Computed values

According to rev-vdW-DF2, an ordered monolayer of the alcohol C8H18O (R-OH → RO* + ½ H2, R = octyl) on pristine Ir(111) (1-molecule cell, 5.24 molecules/nm²) (remark: not checked against measurements) has a WF of the uncoated surface of 5.79 eV.
According to r2SCAN+rVV10 on rev-vdW-DF2 geometries, an ordered monolayer of the alkyne C12H5F17 (R-C≡CH → RCC* + ½ H2, R = 1H,1H,2H,2H-perfluorodecyl) on bare Al(111) (2.42 molecules per nm², 1 per cell) (remark: not checked against measurements) has a WF of the uncoated surface of 4.16 eV.